[PBEsol+D3(BJ)] monoclinic Ga4Al2P3As3 in Pm, no. 6: calculated smallest direct gap = 1.347 eV